First-principles data

We ran rev-vdW-DF2 on C2 Nb1 Ta1 [Ama2] and found that its average DOS within approximately ±0.4 eV of the Fermi level is 0.751 states/eV per atom.
We ran PBEsol on NiMnSSe [R3m] and found that its average DOS within approximately ±0.4 eV of the Fermi level is 0.599 states/eV per atom and its largest local spin magnetic moment μ$_{spin}$ is 3.230 μ_B.
When spinel MgV$_2$O$_4$ is calculated with PBEsol (remark: not the ground state), the average DOS within approximately ±0.4 eV of the Fermi level is 0.620 states/eV per atom, the spin polarisation near the Fermi level is 77.64 %, the polycrystalline shear modulus in the Voigt-Reuss-Hill approximation is 49.86 GPa, the Young's modulus (Voigt–Reuss–Hill average) is 136.5 GPa, the elastic tensor component C$_{11}$ is 213.2 GPa and the elastic tensor component C$_{12}$ is 154.2 GPa.
We ran PBEsol on ScBAs2 [Amm2] and found that its average DOS within approximately ±0.4 eV of the Fermi level is 0.252 states/eV per atom.
When Ge6 Hf4 Ni7 [Im-3m] ((001) biaxial strain, ε = +1.5%) is calculated with LDA, the average DOS within approximately ±0.4 eV of the Fermi level is 0.735 states/eV per atom.
When MgZn [P63/mmc] (-1% biaxial strain in the (0001) plane) is calculated with LDA, the average DOS within approximately ±0.4 eV of the Fermi level is 0.313 states/eV per atom.
We ran PBE on C1 N2 Ta3 [Ima2] and found that its average DOS within approximately ±0.4 eV of the Fermi level is 0.216 states/eV per atom.
We ran PW91 on Ba3LaTaAl3O12 [Amm2] and found that its average DOS within approximately ±0.4 eV of the Fermi level is 0.274 states/eV per atom.
When As4 Hf1 Ir3 Rh3 [Amm2] ((100) biaxial strain, ε = -2%) is calculated with PBEsol, the average DOS within approximately ±0.4 eV of the Fermi level is 0.519 states/eV per atom.
We ran rVV10 on Ge2 In1 Sb1 Te5 [P3m1] ((0001) biaxial strain, ε = -1.2%) and found that its average DOS within approximately ±0.4 eV of the Fermi level is 0.284 states/eV per atom, its elastic strain energy is 1.841 meV/atom and its average of the two in-plane principal stresses (tension taken as positive) is -0.762 GPa.
We ran rSCAN on Co9 Nb1 Ta2 [P-3m1] and found that its average DOS within approximately ±0.4 eV of the Fermi level is 0.891 states/eV per atom.
We ran LDA on B2 Fe3 Ni1 [Cmcm] ((001) biaxial strain, ε = +2%) and found that its average DOS within approximately ±0.4 eV of the Fermi level is 0.707 states/eV per atom, its spin polarisation near the Fermi level is -23.40 % and its largest local spin magnetic moment μ$_{spin}$ is 2.274 μ_B.
When Hf1 Ir1 O8 Ru2 [C2/m] (under uniaxial strain of +2.4% in the [100] direction, other dimensions fixed) is calculated with PBE, the average DOS within approximately ±0.4 eV of the Fermi level is 0.673 states/eV per atom, the elastic strain energy is 5.152 meV/atom and the applied uniaxial stress (σ > 0 for tension) is 6.414 GPa.
When In [C2/m] is calculated with LAK, the average DOS within approximately ±0.4 eV of the Fermi level is 0.464 states/eV per atom.
We ran PBE on Fe5ZnO8 [F-43m] (-2.4% uniaxial strain along [110]) (remark: doubtful) and found that its average DOS within approximately ±0.4 eV of the Fermi level is 0.520 states/eV per atom.
When Ga1 S8 W4 [F-43m] ((001) biaxial strain, ε = -0.75%) is calculated with PBE (remark: doubtful: the average over energy may be far from the value at the Fermi level itself, and can even change the other way), the average DOS within approximately ±0.4 eV of the Fermi level is 0.373 states/eV per atom.
We ran r2SCAN on C1 Cr1 N1 Ti1 [Cm] (P = 4.5 GPa) and found that its average DOS within approximately ±0.4 eV of the Fermi level is 0.155 states/eV per atom and its largest local spin magnetic moment μ$_{spin}$ is 2.264 μ_B.
We ran WC on S4 Se4 Sn3 Ti1 [C2/m] ((010) biaxial strain, ε = +3%) and found that its average DOS within approximately ±0.4 eV of the Fermi level is 0.330 states/eV per atom.
We ran PBEsol on güggenite (MgCu$_2$O$_3$) ((001) biaxial strain, ε = -1.5%) and found that its average DOS within approximately ±0.4 eV of the Fermi level is 0.348 states/eV per atom, its elastic strain energy is 3.895 meV/atom and its average of the two in-plane principal stresses (tension taken as positive) is -4.030 GPa.
We ran rev-vdW-DF2 on C7 Ge1 Pb2 Si6 [P3m1] ((0001) biaxial strain, ε = -1.2%) and found that its average DOS within approximately ±0.4 eV of the Fermi level is 0.135 states/eV per atom, its elastic strain energy is 4.632 meV/atom and its average of the two in-plane principal stresses (tension taken as positive) is -4.447 GPa.
When Ga3 Hf3 Ti2 [P6$_3$/mcm] ((0001) biaxial strain, ε = -0.8%) is calculated with PBEsol, the average DOS within approximately ±0.4 eV of the Fermi level is 0.835 states/eV per atom, the spin polarisation near the Fermi level is -4.35 %, the largest local spin magnetic moment μ$_{spin}$ is 0.230 μ_B, the elastic strain energy is 2.157 meV/atom and the average of the two in-plane principal stresses (tension taken as positive) is -2.669 GPa.
When Mo5Ge3 [I4/mcm] (+1.6% biaxial strain in the (001) plane, other dimensions held) is calculated with r2SCAN, the average DOS within approximately ±0.4 eV of the Fermi level is 0.619 states/eV per atom, the elastic strain energy is 12.93 meV/atom and the average of the two in-plane principal stresses (tension taken as positive) is 8.242 GPa.
When TaTi2NbO8 [Pmmm] is calculated with SCAN, the average DOS within approximately ±0.4 eV of the Fermi level is 0.432 states/eV per atom, the spin polarisation near the Fermi level is 54.84 % and the largest local spin magnetic moment μ$_{spin}$ is 0.531 μ_B.
We ran GFN1-xTB (tight binding) on Si11 Sn1 [C222] ((001) biaxial strain, ε = -0.75%) and found that its average DOS within approximately ±0.4 eV of the Fermi level is 0.504 states/eV per atom, its elastic strain energy is 1.560 meV/atom and its average of the two in-plane principal stresses (tension taken as positive) is -1.934 GPa.
We ran revPBE on Al1 Hf4 N3 [P6$_3$/mmc] and found that its average DOS within approximately ±0.4 eV of the Fermi level is 0.240 states/eV per atom.
We ran PBE on Cl1 N1 Pt2 [P4$_2$] (cell parameters taken from Pd$_2$NCl) and found that its average DOS within approximately ±0.4 eV of the Fermi level is 0.531 states/eV per atom.
We ran vdW-DF on Al3B5As8 [Cm] (-1% biaxial strain in the (010) plane) and found that its average DOS within approximately ±0.4 eV of the Fermi level is 0.059 states/eV per atom.
We ran PBEsol on LaYCo4Au4As4 [Pm] (+2% uniaxial strain along [100]) and found that its average DOS within approximately ±0.4 eV of the Fermi level is 0.751 states/eV per atom, its spin polarisation near the Fermi level is -18.65 %, its largest local spin magnetic moment μ$_{spin}$ is 0.551 μ_B, its elastic strain energy is 2.021 meV/atom and its applied uniaxial stress (σ > 0 for tension) is 1.995 GPa.
When Ni3Sb2PCl [C2] (-3% uniaxial strain along [001]) is calculated with PBEsol, the average DOS within approximately ±0.4 eV of the Fermi level is 0.519 states/eV per atom, the elastic strain energy is 3.428 meV/atom and the applied uniaxial stress (σ > 0 for tension) is -2.227 GPa.
We ran r2SCAN on TaNb3C4 [Pmm2] (+3.6% biaxial strain in the (100) plane) and found that its average DOS within approximately ±0.4 eV of the Fermi level is 0.224 states/eV per atom.
We ran PBE on Mg1 Pd1 Te4 [P2$_1$/c] ((010) biaxial strain, ε = +1%) and found that its average DOS within approximately ±0.4 eV of the Fermi level is 0.459 states/eV per atom, its elastic strain energy is 1.154 meV/atom and its average of the two in-plane principal stresses (tension taken as positive) is 0.644 GPa.
We ran LDA (VWN) on C3 Hf2 V1 [C2/m] and found that its average DOS within approximately ±0.4 eV of the Fermi level is 0.346 states/eV per atom.